First-principles data

a shorted capacitor of tetragonal (P4mm) BaTiO3 (001) between O-ended RuO2(110) electrodes, 11 cation planes thick, ending in TiO2, rutile RuO2 strained to fit the film, abrupt single-domain model
functional: TASK on r²SCAN+rVV10 geometries
remark: the same calculation in HSE06 missed its lab check; sensitive to spin
electron injection barrier at the electrode from which the polarization points away: 1.27 eV
n-type SBH (polarization into the interface): 1.26 eV
hole SBH at the interface on the tail side of the polarization vector: 1.31 eV
Schottky barrier for holes ΦBp (P toward the contact): 1.32 eV

short-circuited Ru(0001)/Pca2_1-Hf0.5Zr0.5O2(111)/Ru(0001) heterostructure, 6 cation planes thick, ordered alloy, hcp Ru strained to fit the film, abrupt single-domain model, polarization counted from cubic fluorite, with La in place of all the outermost cations and 1/2 O removed for each outermost cation at its top interface, polarized toward the top interface
functional: LDA on r²SCAN+rVV10 geometries
remark: the same calculation in HSE06 missed its lab check
electron injection barrier at the electrode from which the polarization points away: 1.44 eV
n-type SBH (polarization into the interface): 1.86 eV
hole SBH at the interface on the tail side of the polarization vector: 2.45 eV
Schottky barrier for holes ΦBp (P toward the contact): 2.04 eV

tetragonal BaTiO3(001) thin film (space group P4mm) with rhodium (001) top and bottom electrodes shorted together, 17 cation planes thick, ending in TiO2, fcc Rh strained to fit the film, abrupt single-domain model
functional: TASK on r²SCAN+rVV10 geometries
remark: the same calculation in HSE06 missed its lab check; carriers spilled into the film in r2SCAN+rVV10, so barriers and fields reflect a pinned band edge, not the interface
electron injection barrier at the electrode from which the polarization points away: 0.46 eV
n-type SBH (polarization into the interface): -0.31 eV
hole SBH at the interface on the tail side of the polarization vector: 2.14 eV
Schottky barrier for holes ΦBp (P toward the contact): 2.92 eV

a shorted capacitor of tetragonal (P4mm) PbTiO3 (001) between SrO-ended SrRuO3(001) electrodes, 17 cation planes thick, ending in TiO2, cubic perovskite SrRuO3 strained to fit the film, abrupt single-domain model, with Zr in place of all the outermost cations at its top interface, polarized away from the top interface
functional: RPBE on r²SCAN+rVV10 geometries
remark: the same calculation in HSE06 missed its lab check; sensitive to spin; carriers spilled into the film in r2SCAN+rVV10, so barriers and fields reflect a pinned band edge, not the interface
electron injection barrier at the electrode from which the polarization points away: 0.79 eV
n-type SBH (polarization into the interface): -0.33 eV
hole SBH at the interface on the tail side of the polarization vector: 0.93 eV
Schottky barrier for holes ΦBp (P toward the contact): 2.05 eV

short-circuited VN(111)/Hf0.5Zr0.5O2(111)/VN(111) capacitor with a ferroelectric Pca2_1 film and N-terminated electrodes, 6 cation planes thick, ordered alloy, rock-salt VN strained to fit the film, abrupt single-domain model, polarization counted from cubic fluorite
functional: PBEsol on r²SCAN+rVV10 geometries
remark: the same calculation in HSE06 missed its lab check; the electrode is strained by up to 6.9%; an electrode reconstructed
electron injection barrier at the electrode from which the polarization points away: 1.40 eV
n-type SBH (polarization into the interface): 1.29 eV
hole SBH at the interface on the tail side of the polarization vector: 2.61 eV
Schottky barrier for holes ΦBp (P toward the contact): 2.72 eV

short-circuited Zr(0001)/wurtzite Al0.75Sc0.25N(0001)/Zr(0001) capacitor, 8 cation planes thick, ordered alloy with zigzag chains of the rarer cation, hcp Zr strained to fit the film, single domain
functional: HSE06 band edges on the r²SCAN+rVV10 line-up
remark: this method missed its lab check; an interface reacted
electron injection barrier at the electrode from which the polarization points away: 1.16 eV
n-type SBH (polarization into the interface): 2.11 eV
hole SBH at the interface on the tail side of the polarization vector: 3.97 eV
Schottky barrier for holes ΦBp (P toward the contact): 3.03 eV

short-circuited SrNbO3(001)/wurtzite AlN(0001)/SrNbO3(001) capacitor with SrO-terminated electrodes, 8 cation planes thick, cubic perovskite SrNbO3 strained to fit the film, abrupt single-domain model
functional: TASK on r²SCAN+rVV10 geometries
remark: the same calculation in HSE06 missed its lab check; the electrode is strained by up to 5.7%; an electrode reconstructed; sensitive to spin
electron injection barrier at the electrode from which the polarization points away: 4.76 eV
n-type SBH (polarization into the interface): 1.29 eV
hole SBH at the interface on the tail side of the polarization vector: 1.14 eV
Schottky barrier for holes ΦBp (P toward the contact): 4.62 eV

tetragonal PbTiO3(001) thin film (space group P4mm) with platinum (001) top and bottom electrodes shorted together, 17 cation planes thick, ending in TiO2, fcc Pt strained to fit the film, abrupt single-domain model, with Nb in place of all the outermost cations at its top interface, polarized away from the top interface
functional: RPBE on r²SCAN+rVV10 geometries
remark: the same calculation in HSE06 missed its lab check
electron injection barrier at the electrode from which the polarization points away: 0.31 eV
n-type SBH (polarization into the interface): 0.42 eV
hole SBH at the interface on the tail side of the polarization vector: 1.47 eV
Schottky barrier for holes ΦBp (P toward the contact): 1.37 eV

zero-bias junction of FE Hf0.5Zr0.5O2(001) (Pca2_1) with N-terminated MoN(0001) on both sides, 8 cation planes thick, ordered alloy, NiAs-type MoN strained to fit the film, abrupt single-domain model, polarization counted from cubic fluorite
functional: TASK on r²SCAN+rVV10 geometries
remark: the same calculation in HSE06 missed its lab check; the electrode is strained by up to 8.1%; an electrode reconstructed
electron injection barrier at the electrode from which the polarization points away: 3.06 eV
n-type SBH (polarization into the interface): 3.49 eV
hole SBH at the interface on the tail side of the polarization vector: 2.30 eV
Schottky barrier for holes ΦBp (P toward the contact): 1.87 eV

a shorted capacitor of polar (Pca21) Hf0.5Zr0.5O2 (001) between W(110) electrodes, 8 cation planes thick, ordered alloy, bcc W strained to fit the film, abrupt single-domain model, polarization counted from cubic fluorite, with 1/6 O removed for each outermost cation at its top interface, polarized away from the top interface
functional: LDA on r²SCAN+rVV10 geometries
remark: the same calculation in HSE06 missed its lab check
electron injection barrier at the electrode from which the polarization points away: 1.27 eV
n-type SBH (polarization into the interface): 1.55 eV
hole SBH at the interface on the tail side of the polarization vector: 2.73 eV
Schottky barrier for holes ΦBp (P toward the contact): 2.45 eV

short-circuited Al/o-ZrO2/Al heterostructure (polar Pca2_1 phase, all layers (111)-oriented), 6 cation planes thick, fcc Al strained to fit the film, abrupt single-domain model, polarization counted from cubic fluorite
functional: RPBE on r²SCAN+rVV10 geometries
remark: the same calculation in HSE06 missed its lab check
electron injection barrier at the electrode from which the polarization points away: 0.74 eV
n-type SBH (polarization into the interface): 0.85 eV
hole SBH at the interface on the tail side of the polarization vector: 3.20 eV
Schottky barrier for holes ΦBp (P toward the contact): 3.09 eV

a shorted capacitor of wurtzite Al0.67Sc0.33N (0001) between Al(111) electrodes, 10 cation planes thick, ordered alloy with zigzag chains of the rarer cation, fcc Al strained to fit the film, abrupt single-domain model
functional: HSE06 band edges on the r²SCAN+rVV10 line-up
remark: this method missed its lab check; an electrode reconstructed
electron injection barrier at the electrode from which the polarization points away: 1.29 eV
n-type SBH (polarization into the interface): 1.46 eV
hole SBH at the interface on the tail side of the polarization vector: 2.97 eV
Schottky barrier for holes ΦBp (P toward the contact): 2.80 eV

zero-bias junction of FE Hf0.5Zr0.5O2(001) (Pca2_1) with N-terminated WN(0001) on both sides, 8 cation planes thick, ordered alloy, NiAs-type WN strained to fit the film, abrupt single-domain model, polarization counted from cubic fluorite
functional: HSE06 band edges on the r²SCAN+rVV10 line-up
remark: this method missed its lab check; the electrode is strained by up to 7.2%; the relaxation didn't fully converge; an electrode reconstructed
electron injection barrier at the electrode from which the polarization points away: 1.78 eV
n-type SBH (polarization into the interface): 3.26 eV
hole SBH at the interface on the tail side of the polarization vector: 4.03 eV
Schottky barrier for holes ΦBp (P toward the contact): 2.55 eV

wurtzite Al0.67Sc0.33N(0001) capacitor with short-circuited Pt(111) electrodes, 8 cation planes thick, ordered alloy with zigzag chains of the rarer cation, fcc Pt strained to fit the film, abrupt single-domain model, with 1/3 H added for each outermost cation at its top interface, polarized away from the top interface
functional: HSE06 band edges on the r²SCAN+rVV10 line-up
remark: this method missed its lab check
electron injection barrier at the electrode from which the polarization points away: 2.34 eV
n-type SBH (polarization into the interface): 2.52 eV
hole SBH at the interface on the tail side of the polarization vector: 1.93 eV
Schottky barrier for holes ΦBp (P toward the contact): 1.75 eV

zero-bias junction of FE Hf0.5Zr0.5O2(001) (Pca2_1) with Hf-terminated HfN(111) on both sides, 8 cation planes thick, ordered alloy, rock-salt HfN strained to fit the film, abrupt single-domain model, polarization counted from cubic fluorite
functional: RPBE on r²SCAN+rVV10 geometries
remark: the same calculation in HSE06 missed its lab check; the electrode is strained by up to 5.3%; the film became distorted at an interface
electron injection barrier at the electrode from which the polarization points away: 0.75 eV
n-type SBH (polarization into the interface): 0.46 eV
hole SBH at the interface on the tail side of the polarization vector: 3.38 eV
Schottky barrier for holes ΦBp (P toward the contact): 3.67 eV

short-circuited TiN(111)/wz-Al0.67Sc0.33N(0001)/TiN(111) heterostructure with each electrode terminated by its Ti plane, 8 cation planes thick, ordered alloy with zigzag chains of the rarer cation, rock-salt TiN strained to fit the film, abrupt single-domain model, with 1/3 N removed for each outermost cation at its top interface, polarized toward the top interface
functional: r²SCAN+rVV10
remark: the same calculation in HSE06 missed its lab check; the electrode is strained by up to 5.6%
electron injection barrier at the electrode from which the polarization points away: 0.62 eV
n-type SBH (polarization into the interface): 0.61 eV
hole SBH at the interface on the tail side of the polarization vector: 2.67 eV
Schottky barrier for holes ΦBp (P toward the contact): 2.68 eV